First-principles data

PET-OMAD-S (machine-learned potential) predicts that a neutral Si-on-Ge antisite (site 4 of 4) in SnSiGe2 (P1) (32-atom cell, from the pure elements) has a ΔE$_{f}$ of 0.09 eV. Experimentally, ZnSe (P63mc) has a band gap of 2.79 eV (hexagonal). DFT-PBEsol predicts that hexagonal zinc(II) selenide has a theoretical largest gap near E$_{F}$ of 1.270 eV and a theoretical energy of the lowest unoccupied state relative to the highest occupied state of 1.270 eV. EAM (force field) gives B2 AlCo (Pm-3m) an average volume per atom of 13.1 Å³/atom. PET-OMAD-S (machine-learned potential) predicts that AsSbSeTe$_{2}$ (Imm2) has a ΔH$_{f}$ of 0.02 eV per atom.